Computed values

trigonal Ga₈RhSe₇ in P3̄m1, dopants on mutually distant sites by r²SCAN+D3(BJ) -> minimum Rh–Rh separation 4.495 Å
orthorhombic Ni₇RhAl₈ in Cmmm, pair in the middle configuration by r2SCAN -> minimum Rh–Rh separation 4.075 Å